Computed values

orthorhombic LiCO2Br (Pmmn)
functional: r2SCAN+rVV10 shifted to the HSE06 gap
lowest photon energy with direct absorption coefficient α_dir ≥ 1 μm⁻¹: 5.73 eV
computed absorption onset energy minus bandgap: 0.09 eV
lowest photon energy with direct absorption coefficient α_dir ≥ 10 μm⁻¹: 6.48 eV
direct optical absorption coefficient α at λ = 589 nm: 0.00 per μm
photovoltaic efficiency limit of a 0.5 μm film from direct optical transitions: 0.0 %

trigonal CsTlCdCl6 (P312)
functional: r2SCAN+rVV10 shifted to the HSE06 gap
lowest photon energy with direct absorption coefficient α_dir ≥ 1 μm⁻¹: 3.94 eV
computed absorption onset energy minus bandgap: 0.20 eV
lowest photon energy with direct absorption coefficient α_dir ≥ 10 μm⁻¹: 4.23 eV
direct optical absorption coefficient α at λ = 589 nm: 0.00 per μm
photovoltaic efficiency limit of a 0.5 μm film from direct optical transitions: 0.1 %